DFT results

RPBE on r2SCAN geometries gives hafnium impurity atoms dissolved in ruthenium monosilicide [Pm-3m] (rich limits from the elemental reference phases or the onset of spontaneous vacancy formation, neglecting secondary compound phases) (remark: the same calculation in r2SCAN missed its lab check; may not be converged with the cell's size; this route is in doubt) an equilibrium activation energy for diffusion by the Ru vacancy mechanism, relative to its most stable site (Ru-rich limit) of 5.93 eV and an equilibrium activation energy Q for diffusion via Ru vacancies in the Si-rich limit, measured from its lowest-energy site of 4.51 eV.